P4/mmm PdHg(101) on I4/mmm OsAl2(001) / r2SCAN+rVV10 with HSE06 band edges (remark: this method failed a lab check: a barrier's change between two metals on one substrate) / electron barrier: 0.433 eV / hole barrier: 0.601 eV
P4/mmm TiAl(110) on F-43m ZnSe(100) / r2SCAN+rVV10 with HSE06 band edges (remark: this method failed a lab check: a barrier's change between two metals on one substrate) / electron barrier: 0.972 eV / hole barrier: 1.37 eV
film of trigonal ZrTe₂(0001) on trigonal HfSe₂(0001) / r2SCAN+rVV10 with HSE06 band edges (remark: this method failed a lab check: a barrier's change between two metals on one substrate) / electron barrier: 0.241 eV / hole barrier: 0.758 eV
α-W(110)/hexagonal MnAs(10-10) interface / r2SCAN+rVV10 / work of separation: 3.14 J/m² / shortest distance across: 2.49 Å / contact potential: 0.0770 eV
tetragonal Ba₂PbO₄(112)/InSe(0001) (P6₃/mmc) / r2SCAN+rVV10 with HSE06 band edges / valence offset (film less substrate): -0.693 eV / conduction offset (film less substrate): 0.595 eV
I4/mcm TlInSe2(211) on Fm-3m MgO(100) / r2SCAN+rVV10 with HSE06 band edges / valence offset (film less substrate): 2.25 eV / conduction offset (film less substrate): -3.50 eV
α-Mg₃Sb₂(0001)/orthorhombic CoAsS(010) interface / r2SCAN+rVV10 / work of separation: 0.916 J/m² / shortest distance across: 2.40 Å / interface dipole: -1.42 eV
Ge₂Te₃ (P-31m, No. 162) / r2SCAN+rVV10 / volume: 29.6 Å³/atom
Fm-3m Au(111) on F-43m AlP(110), fit 3 / r2SCAN+rVV10 / shortest distance across: 2.38 Å / interface dipole: 0.263 eV
P6422 TaSi2(10-10) on C2/m HgCdO2(100) / r2SCAN+rVV10 / shortest distance across: 1.64 Å / interface dipole: -0.682 eV
cubic SrTe(100)/trigonal La₂O₃(0001) / r2SCAN+rVV10 with HSE06 band edges / valence offset (film less substrate): 1.94 eV / conduction offset (film less substrate): -1.13 eV
hexagonal YB₂(11-20)/hexagonal Mg(0001) interface, lattice match 2 / r2SCAN+rVV10 / work of separation: 1.68 J/m² / shortest distance across: 2.37 Å / contact potential: -0.800 eV
tetragonal Nb₃Si₂(100)/rhombohedral Ba₃W₂O₉(11-23) interface / r2SCAN+rVV10 (remark: this method failed a lab check: work of separation) / work of separation: 1.85 J/m²
HfSi2 on InAs(001) / r2SCAN with HSE06 band edges (remark: this method failed a lab check: a barrier's change between two contacts on one III–V crystal; this method failed a lab check: a barrier's change between two nitrides or other such compounds on Si or Ge) / electron barrier: -0.388 eV / hole barrier: 0.637 eV
film of body-centered tetragonal In(101) on PbFCl-type LaSF(001) / r2SCAN+rVV10 with HSE06 band edges (remark: this method failed a lab check: a barrier's change between two metals on one substrate) / electron barrier: -0.133 eV / hole barrier: 2.49 eV
trigonal Pr₂O₃(0001)/tetragonal CuGaSe₂(101) interface / r2SCAN+rVV10 / work of separation: 0.735 J/m² / shortest distance across: 1.92 Å / interface dipole: -0.649 eV
In₀.₁₈₇₅Al₀.₆₈₇₅Ga₀.₁₂₅P/In₀.₁₂₅Al₀.₅₆₂₅Ga₀.₃₁₂₅P heterostructure, coherently strained to (110)-oriented AlAs / HSE06+SOC / electron barrier from the first layer into the second: 0.0403 eV / hole barrier from the first layer into the second: -0.106 eV / computed first layer's gap: 2.09 eV / computed second layer's gap: 2.03 eV
cubic ZnSe(110)/hexagonal InN(11-20) / r2SCAN+rVV10 with HSE06 band edges / valence offset (film less substrate): 0.445 eV / conduction offset (film less substrate): 2.10 eV
orthorhombic IrSi(010)/zircon-type NbBO₄(100) interface / r2SCAN+rVV10 / shortest distance across: 1.72 Å / interface dipole: -0.0306 eV
a-Al₂O₃/Zr₃Cu interface / r2SCAN (remark: a learned potential made the glass; this method failed a lab check: effective work function on HfO₂) / effective work function: 3.81 eV
film of hexagonal Mg(10-10) on tetragonal Ga₂Te₅(100) / r2SCAN+rVV10 with HSE06 band edges (remark: this method failed a lab check: a barrier's change between two metals on one substrate) / electron barrier: 0.695 eV / hole barrier: 0.800 eV
film of hexagonal WN(10-12) on orthorhombic Sc₂Te₃(001), lattice match 2 / r2SCAN+rVV10 with HSE06 band edges (remark: this method failed a lab check: a barrier's change between two metals on one substrate) / electron barrier: 0.206 eV / hole barrier: 0.122 eV
cubic CaF₂(110)/cubic AlP(110) interface / r2SCAN+rVV10 / work of separation: 1.26 J/m² / shortest distance across: 1.82 Å / interface dipole: -3.14 eV
hexagonal Tb(0001)/hexagonal AlN(0001)A interface / r2SCAN+rVV10 / shortest distance across: 2.27 Å / interface dipole: 0.283 eV